Calculated properties

formula & symmetry & case & functional & remark & result \\
\hline
Au₂Ni₃Sn₂ intermetallic & R3̄m, #166 & - & PBEsol & - & DOS within ~0.2 eV of E_F 0.461 states/eV per atom; modulus of rigidity (Hill average) 38.03 GPa; Hill-averaged Young's modulus 105.2 GPa; C11 224.4 GPa; C12 152.4 GPa; C13 97.54 GPa \\
Y2Ni6B & Fm-3m & - & vdW-DF3-opt2 & doubtful: the average over energy may be far from the value at the Fermi level itself, and can even change the other way & DOS within ~0.2 eV of E_F 0.690 states/eV per atom \\
lanthanum gallium germanide (LaGa₂Ge₂) & P3̄m1, #164 & (112̄0) surface, film 4.4 angstroms in thickness & HSE06 & doubtful & DOS within ~0.2 eV of E_F 0.281 states/eV per atom \\
Sc3RhGa2 & P4/mmm & (110) surface, 7.0 Å film & PBEsol & - & DOS within ~0.2 eV of E_F 0.966 states/eV per atom \\